Compound, Case, Method, Remark, Shortest bond from adsorbate Se to surface Rh [Å]
H2Se on clean Rh(111), "non-dissociative adsorption, θ = 1.01 nm⁻²", rev-vdW-DF2, "at best metastable, as a reacted form is lower in r2SCAN+rVV10", 2.43